Calculated properties

Compound & Symmetry & Method & Result \\
\hline
CsMn(SeO4)2 & C2/m & DFT-r2SCAN & O 2p orbital occupancy per atom 4.9; centre of gravity of the occupied O 2p states with respect to the top of the valence band -3.49 eV \\
C16H16BrNO2 & P-1 & r2SCAN+rVV10 & N 2p orbital occupancy per atom 3.4; centre of gravity of the occupied N 2p states with respect to the top of the valence band -4.17 eV; Br 4p orbital occupancy per atom 5.1; centre of gravity of the occupied Br 4p states with respect to the top of the valence band -2.51 eV \\
Y2NiRuZn intermetallic & Imm2 & DFT-r2SCAN & Y 4d orbital occupancy per atom 2.1; mean energy of the filled yttrium 4d states measured from the Fermi level -2.21 eV; Ni 3d orbital occupancy per atom 8.9; mean energy of the filled nickel 3d states measured from the Fermi level -1.87 eV; Ru 4d orbital occupancy per atom 7.7; mean energy of the filled ruthenium 4d states measured from the Fermi level -1.96 eV \\
NbCrPd14 intermetallic & P4/mmm & DFT-r2SCAN & Nb 4d orbital occupancy per atom 3.8; mean energy of the filled niobium 4d states measured from the Fermi level -3.36 eV; Cr 3d orbital occupancy per atom 4.8; mean energy of the filled chromium 3d states measured from the Fermi level -1.79 eV; Pd 4d orbital occupancy per atom 9.3; mean energy of the filled palladium 4d states measured from the Fermi level -2.71 eV \\